First-principles data

formula & symmetry & system & theory & remark & result \\
\hline
SnSSe (Se-Sn-S from the bottom) on GaSe bilayer in AbbA CaB stacking & - & site order bottom to top, uppercase = anion, coherently strained layers & HSE06-D3(BJ) on r²SCAN+rVV10 geometries & not checked against measurements & potential step ΔV (upper minus lower vacuum) -316.7 mV \\
divanadium nitride & P-31m & tantalum hopping between interstitial positions & r2SCAN & not checked against measurements & E$_{int}$ − E$_{min}$, with E$_{int}$ for the true interstitial and E$_{min}$ for the lowest-energy form, on a host site 1.09 eV \\
amorphous In-Ga oxide (In:Ga = 2:1) & - & O atom (of a hydroxyl; neighbours In at 2.19 Å (which has 6 O), In at 2.34 Å (6 O), In at 2.49 Å (6 O); H at 0.979 Å; 0.98 Å from the defect) at interstitial H (charge +1; as a hydroxyl; nearest metals In at 2.5 Å, In at 2.7 Å, In at 2.7 Å, In at 2.8 Å and In at 2.9 Å) & r2SCAN & such values missed their lab check; a learned potential made the glass & ¹⁷O quadrupolar coupling constant C_Q -4.58 MHz; electric-field-gradient (EFG) asymmetry η 0.60 \\
W_Zn + H near the interface of amorphous Al$_2$O$_3$ on amorphous InGaZn$_4$O$_7$ & - & 6.9 Å from interface 1 on the amorphous InGaZn$_4$O$_7$ side & HSE06 & one site in one model & net spin magnetic moment in charge state +3 0.00 μ_B \\
Al$_3$Ir & P6$_3$/mmc & Na$_3$As prototype, [10-10] tensile loading, all other stresses zero & r2SCAN & - & strain energy at 13.1% tensile strain 84.7 meV atom⁻¹; strain energy at 13.4% tensile strain 87.5 meV atom⁻¹; strain energy at 13.8% tensile strain 90.1 meV atom⁻¹; strain energy at 15% tensile strain 96.7 meV atom⁻¹ \\
polar orthorhombic hafnium(IV) oxide & Pca2$_1$ & nitrogen replacing oxygen neighboring nitrogen replacing oxygen, most favourable atomic arrangement for each defect charge & HSE06 & not checked against measurements & relaxation volume (charge state +3, electron reservoir at the VBM) 12.1 Å³; relaxation volume ΔV$_{rel}$ of the +3 charge state, Fermi energy at the conduction band edge 16.3 Å³ \\
cyclo[CH(SiI)CHCHCHCH]* → (Cp)* + SiI* on the Si/Ti-terminated C54-TiSi$_2$(131) surface (axes a < b < c) & - & - & harmonic transition-state theory on r²SCAN+rVV10//rev-vdW-DF2 & the same calculation in rev-vdW-DF2 missed its lab check on barriers & log10(k$_f$/s⁻¹) at 200 °C 3.8; log10(k$_f$/s⁻¹) at 300 °C 5.6; log10(k$_f$/s⁻¹) at 400 °C 6.8; log10 of the reverse rate constant in s⁻¹ at 300 °C, per site at unit coverages -6.9 \\
splitting of the Si–Si linkage in SiH(OH)$_2$-SiH$_3$ (a molecular model of silicon) by the combined action of HF and H$_3$O⁺ in water & - & 3 additional explicit water molecules, 1 M preassociated etchant, alternative associative pathway, not the lowest path found & ωB97M-V/C-PCM//B3LYP-D4 & this method missed its lab check & Gibbs free energy barrier at 25 °C (largest rise from the reactants or any preceding minimum) 122.5 kJ/mol \\
Ni at the Rh Σ3 (111)[1-10] symmetric tilt GB (fcc) & - & most energetically favourable site, 1 impurity atom per 0.75 nm² & r2SCAN & - & nearest Rh neighbour distance from the Ni solute 2.66 Å; Ni solute charge from Bader analysis 0.28 e; on-site moment of the Ni solute by Hirshfeld population analysis 0.91 μ_B; Voronoi volume V$_V$ of solute Ni 13.4 Å³ \\
second intermediate in the aqueous cleavage of the Si-O bond of SiF-O at a bridgehead of the cage Si(OSiH2O)3SiH (a cluster model of SiO2) by HF with H3O⁺ & - & 3 further explicit waters, etchant at 1 mol/L, its parts already together, associative path; at this point: adduct & B3LYP-D4/C-PCM & - & Si(central)–O(leaving) bond length 2.006 Å \\
2H-MoSe2 (P63/mmc) with Ru on 4.17% of the Mo sites (6.7×10²⁰ cm⁻³) & - & bulk layered crystal, periodic array of neutral dopants, at the undoped r2SCAN+rVV10 lattice, site symmetry mm2, no spin-orbit coupling & TASK on r²SCAN+rVV10 geometries & not checked against measurements; another form is close in energy, and other methods may prefer it & separation above the conduction band edge of the valley at 0.25 of the way from K to H, undoped host 0.033 eV; Δ(E$_{valley}$ − E$_{CBM}$) on doping for the conduction valley at fraction 0.25 from K toward H -0.006 eV; depth of the valence valley at K below the valence band edge in the undoped host 0.329 eV; change on doping in the depth of the valence valley at K below the valence band edge -0.024 eV \\
an extra Ti atom in amorphous HfAl2O5 & - & charge +3, Fermi level at mid-gap, mean over cells' lowest sites & r²SCAN+rVV10 on r²SCAN geometries & not checked against measurements; a learned potential made the glass; the glass settled further in some cells & insertion energy relative to bulk Ti -2.96 eV; solution energy relative to a free Ti atom -7.84 eV \\